crystal  symmetry  system  functional  remark  result
ordered In0.5Ga0.5P0.75Sb0.25  P3m1  silicon replacing phosphorus (site 1 of 3), 1 out of 12  MS-B86bl  doubtful  energy of substitution 1.27 eV
ordered In0.25Ga0.75As0.5Sb0.5  Cmm2  neutral arsenic-on-antimony antisite, 32 atoms per supercell, pure elements as reference  mBEEF  doubtful: it includes the strain energy of another functional's geometry  energy of formation -0.55 eV
NbMoCoAl9  P312  neutral Nb-on-Al antisite (site 1 of 4), 36-atom cell, from the pure elements  PET-OMat-S (machine-learned potential)  -  energy of formation 0.04 eV
NbTaTi3  -  (110)-oriented film, ≈10-Å-thick layer with the outermost Nb substituted by Hf, indices in the ordered crystal's lattice basis  DFT-PBEsol  -  WF 3.55 eV